According to the study of a molecule's splitting in DFT (r²SCAN, on a path from the gas that only a learned potential relaxed), a (0001)-oriented surface of CoSn-type InNi (remark: on the Ni3In side of (0001)) has a dissociative adsorption barrier of gas-phase H2S (r2SCAN) of 0.00 eV.
At the DFT-r2SCAN level, a (1 1 1)-oriented surface of cubic Be3Ni (Pm-3m, No. 221) (remark: on (111), nearest to Be and Ni) shows a dissociative adsorption barrier of gas-phase H2S (r2SCAN) of 0.01 eV, a r2SCAN E_act for H2S_ads dissociation of 0.25 eV and a DFT-r2SCAN transition-state energy for bond cleavage in H2S of 0.01 eV.
At the DFT-r2SCAN level, a (0 0 1)-oriented surface of monoclinic Cd2Pd5Mn (C2/m, No. 12) (remark: on (001), with the saddle 0.16 eV below the gas) shows a dissociative adsorption barrier of gas-phase H2S (r2SCAN) of 0.00 eV.
At the DFT-r2SCAN level, a (1 1 1)-oriented surface of CaF2-type nickel disilicide (remark: on (111), nearest to Si) shows a dissociative adsorption barrier of gas-phase H2S (r2SCAN) of 0.12 eV, a r2SCAN E_act for H2S_ads dissociation of 0.22 eV and a DFT-r2SCAN transition-state energy for bond cleavage in H2S of 0.12 eV.
According to DFT-r2SCAN, a (0 0 1)-oriented surface of tetragonal HgPt6Mg5 (P4/mmm, No. 123) (remark: on (001), next to Hg) has a dissociative adsorption barrier of gas-phase H2S (r2SCAN) of 0.19 eV, a r2SCAN E_act for H2S_ads dissociation of 0.45 eV, a DFT-r2SCAN transition-state energy for bond cleavage in H2S of 0.19 eV and a r2SCAN dissociative adsorption energy of H2S (adjacent fragments) of -0.02 eV.
According to DFT-r2SCAN, a (0001)-oriented surface of trigonal Pd2PTe3 (P-3m1, No. 164) (remark: on (0001), S next to P, H to Te) has a dissociative adsorption barrier of gas-phase H2S (r2SCAN) of 0.09 eV, a r2SCAN E_act for H2S_ads dissociation of 0.22 eV, a DFT-r2SCAN transition-state energy for bond cleavage in H2S of 0.09 eV and a r2SCAN dissociative adsorption energy of H2S (adjacent fragments) of -0.23 eV.
At the DFT-r2SCAN level, a (0 0 1)-oriented surface of orthorhombic SnNiMn (Cmcm, No. 63) (remark: on (001), with the saddle 0.47 eV below the gas) shows a dissociative adsorption barrier of gas-phase H2S (r2SCAN) of 0.00 eV.
At the DFT-r2SCAN level, the (001) surface of Pd30Rh6Te23 (P1) (remark: on the first side of (001), next to Pd) shows a dissociative adsorption barrier of gas-phase H2S (r2SCAN) of 0.08 eV, a r2SCAN E_act for H2S_ads dissociation of 0.62 eV, a DFT-r2SCAN transition-state energy for bond cleavage in H2S of 0.08 eV and a r2SCAN dissociative adsorption energy of H2S (adjacent fragments) of -0.14 eV.
At the DFT-r2SCAN level, a (1 1 1)-oriented surface of orthorhombic NiB (nickel monoboride) (Cmcm, No. 63) (remark: on (111), with the saddle 0.02 eV below the gas) shows a dissociative adsorption barrier of gas-phase H2S (r2SCAN) of 0.00 eV.
According to DFT-r2SCAN, the (100) surface of PtHg2 (P4/mmm) (remark: on (100), with the saddle 0.05 eV below the gas) has a dissociative adsorption barrier of gas-phase H2S (r2SCAN) of 0.00 eV.
According to DFT-r2SCAN, a (1 1 0)-oriented surface of cubic CuNiP6 (Pn-3, No. 201) (remark: on the first side of (110), with the saddle 0.42 eV below the gas) has a dissociative adsorption barrier of gas-phase H2S (r2SCAN) of 0.00 eV.
According to DFT-r2SCAN, a (1 0 6)-oriented surface of tetragonal SnPt4Rh2Mg5 (P4/mmm, No. 123) (remark: on (106), with the saddle 0.69 eV below the gas) has a dissociative adsorption barrier of gas-phase H2S (r2SCAN) of 0.00 eV.